sapphire (alumina), hydrogen–nitrogen complex (H_{i}–N_{O}), charge -1, spin 1/2, about C1 symmetry / DD-PBE0 on HSE06 geometries (remark: this charge is never the stable one) / integrated spin density summed over all Al sites: 0.01 electrons / integrated spin density summed over all H sites: 0.67 electrons / integrated spin density summed over all N sites: 0.00 electrons / integrated spin density summed over all O sites: 0.32 electrons
2H-aluminum nitride, aluminum-on-nitrogen antisite, charge 0, spin 1, about C3v symmetry / DD-PBE0 on HSE06 geometries / integrated spin density summed over all Al sites: 1.48 electrons / integrated spin density summed over all N sites: 0.52 electrons